Crystal & System & Functional & Remark & Result \\
\hline
gaseous B(OiPr) & name: isopropoxoboron & G0W0@ωB97X-D3(BJ)//ωB97X-D3(BJ) & not checked against measurements & binding energy of occupied level 11 (counted from the highest, with levels of like energy grouped) 21.6 eV; binding energy of occupied level 12 (counted from the highest, with levels of like energy grouped) 23.5 eV; binding energy of occupied level 13 (counted from the highest, with levels of like energy grouped) 26.0 eV; binding energy of occupied level 14 (counted from the highest, with levels of like energy grouped) 32.9 eV \\
gaseous CF3CH2I & name: 1,1,1-trifluoro-2-iodoethane & G0W0@ωB97X-D3(BJ)//ωB97X-D3(BJ) & not checked against measurements & binding energy of occupied level 11 (counted from the highest, with levels of like energy grouped) 20.5 eV; binding energy of occupied level 12 (counted from the highest, with levels of like energy grouped) 21.6 eV; binding energy of occupied level 13 (counted from the highest, with levels of like energy grouped) 22.9 eV; binding energy of occupied level 14 (counted from the highest, with levels of like energy grouped) 26.0 eV; binding energy of occupied level 15 (counted from the highest, with levels of like energy grouped) 38.4 eV; binding energy of occupied level 16 (counted from the highest, with levels of like energy grouped) 41.1 eV \\
gaseous SH(NEtMe) & name: (ethylmethylamido)hydridosulfur & G0W0@ωB97X-D3(BJ)//ωB97X-D3(BJ) & not checked against measurements & binding energy of occupied level 11 (counted from the highest, with levels of like energy grouped) 21.4 eV; binding energy of occupied level 12 (counted from the highest, with levels of like energy grouped) 23.0 eV; binding energy of occupied level 13 (counted from the highest, with levels of like energy grouped) 24.3 eV; binding energy of occupied level 14 (counted from the highest, with levels of like energy grouped) 28.8 eV \\